| Formula | Space group | System | Functional | Result |
|---|---|---|---|---|
| AgCuZnSiTe4 | I-4, #82 | - | hybrid DFT (HSE06) | calculated E_g (direct) 0.99 eV; calculated band gap in the presence of spin-orbit coupling 0.75 eV |
| triple perovskite LiBa3Os2O9 | - | (11-20)-oriented surface | DFT (r2SCAN) | surface energy γ 0.72 J m-2 |